Q: What does HSE06 give for a (11$\bar{2}$0)-oriented surface of Rb$_{2}$HfF$_{6}$ (rubidium hexafluorohafnate(IV)) (P$\bar{3}$m1) (12.2 Å film)?
A: The electron affinity is 1.56 eV.

Q: What does r²SCAN+rVV10 give for substitutional tungsten on the molybdenum site (WMo) in TiMoS$_{2}$Te$_{2}$ (P$\bar{6}$m2) (1 in 4)?
A: The average DOS within approximately ±0.4 eV of the Fermi level is 0.593 states/eV per atom, the spin polarisation in the vicinity of the Fermi level is 8.70 %, the cell spin magnetic moment is 0.450 μB and the maximum spin magnetic moment on a single atom is 0.115 μB.

Task: estimate the WC result for the KLiO(001) surface (Cmce) (6.4 Å film).
Answer: valence band maximum below the vacuum level 3.42 eV

Task: estimate the HSE06 result for a neutral hydrogen interstitial defect ($\mathrm{H_{i}}$) in Pb$_{8}$S$_{5}$Se$_{3}$ (Pmm2) (32-atom cell).
Answer: calculated widest band gap in the vicinity of the Fermi level 0.697 eV and calculated highest occupied to lowest unoccupied eigenvalue gap 0.000 eV

Q: What does r2SCAN give for the Ti$_{6}$PtGe$_{2}$(10$\bar{1}$0) surface (P$\bar{6}$2m) (18.6 Å film)?
A: The average DOS within approximately ±0.2 eV of the Fermi level is 1.076 states/eV per atom.

Q: What does r²SCAN+SOC give for a neutral tellurium vacancy (VTe) (site 1 of 4) in BeZnTe$_{2}$ (Cm) (32-atom cell, from the pure elements) (remark: doubtful: it includes the strain energy of another functional's geometry)?
A: The energy of formation is 3.45 eV.

Task: estimate the r2SCAN result for substitutional chlorine on the bromine site (ClBr) in CsScMnBr$_{6}$ (P312) (16.7% Cl).
Answer: cell spin magnetic moment 5 μB and maximum spin magnetic moment on a single atom 4.560 μB

Task: estimate the GAM result for substitutional germanium on the antimony site (GeSb) (4-fold site) in Ca$_{2}$IrNi$_{4}$Sb$_{3}$ (C222) (1 in 9) (remark: doubtful: it relaxed to a cell whose proportions differ from the given one's by over 8%).
Answer: average DOS within approximately ±0.4 eV of the Fermi level 0.839 states/eV per atom

Task: estimate the HSE06+D3(BJ) result for a neutral hafnium-on-zirconium antisite defect (HfZr) (site 1 of 2) in Hf$_{2}$Zr$_{2}$Se$_{5}$Te$_{3}$ (P3m1) (36-atom cell).
Answer: average DOS within approximately ±0.4 eV of the Fermi level 0.114 states/eV per atom

Task: estimate the HSE06 result for the perovskite YRuO$_{3}$(100) surface (11.6 Å film).
Answer: electron affinity 3.58 eV

Task: estimate the B3LYP result for KGeCl3 (P21/m).
Answer: calculated widest band gap in the vicinity of the Fermi level 4.999 eV and calculated highest occupied to lowest unoccupied eigenvalue gap 4.999 eV

Q: What does r²SCAN+D3(BJ)-ATM give for substitutional gold on the platinum site (AuPt) (next to 6 Te) in mitrofanovite Pt$_{3}$Te$_{4}$ (1 in 12)?
A: The substitution energy is 1.43 eV.

Task: estimate the r2SCAN result for the Ir$_{3}$Cu$_{4}$Al$_{3}$(100) surface (P2/m) (16.9 Å film).
Answer: γ$_{surf}$ 1.94 J m-2

Task: estimate the r2SCAN result for a neutral indium vacancy (VIn) (site 8 of 8) in In$_{4}$P$_{3}$As (Pm) (32-atom cell, from the pure elements).
Answer: energy of formation 4.21 eV

Task: estimate the PBEsol result for KHgS (C2/m).
Answer: formation enthalpy -0.68 eV/atom

Task: estimate the PET-OMat-S (machine-learned potential) result for Pd substituting for Cu in LaCuO3 (Imma) (1 in 8).
Answer: substitution energy 0.15 eV

Task: estimate the rSCAN result for Cu3Au-type MnNi$_{3}$.
Answer: magnetic moment per atom 1.37 μB/atom
Measurements on it find a saturation moment per atom of 1.1 μB (Cu3Au(L1_2) type, ordered, extrapolated to 0 K, highest reported value).

Task: estimate the WC result for a neutral tungsten vacancy (VW) (6-fold site) in YAgW$_{2}$O$_{8}$ (C2/m) (24-atom cell, from the pure elements) (remark: doubtful: it includes the strain energy of another functional's geometry).
Answer: energy of formation 11.32 eV

Task: estimate the r2SCAN result for substitutional phosphorus on the oxygen site ($\mathrm{P_{O}}$) (site 1 of 5) in monoclinic indium orthovanadate (C2/m) (1 in 32).
Answer: substitution energy 6.38 eV

Task: estimate the r2SCAN result for Y$_{4}$FeGa$_{12}$ (Im$\bar{3}$m) (remark: doubtful).
Answer: average DOS within approximately ±0.4 eV of the Fermi level 0.297 states/eV per atom and spin polarisation in the vicinity of the Fermi level -28.49 %

Task: estimate the PBEsol result for PdGa3 (Cmcm).
Answer: average volume per atom 16.2 Å³ per atom

Q: What does HSE06 give for substitutional silicon on the aluminum site (SiAl) (site 1 of 2) in IrAl$_{3}$ (Pnma) (1 in 24)?
A: The average DOS within approximately ±0.4 eV of the Fermi level is 0.200 states/eV per atom.

Q: What does r2SCAN give for the MnRh$_{5}$In$_{4}$(110) surface (P4/mmm) (4.5 Å film)?
A: The γ$_{surf}$ is 1.48 J m-2.

Q: What does HSE06 give for substitutional gold on the vanadium site ($\mathrm{Au_{V}}$) in scheelite-type yttrium vanadate (1 in 4) (remark: doubtful: it includes the strain energy of another functional's geometry)?
A: The substitution energy is 13.44 eV.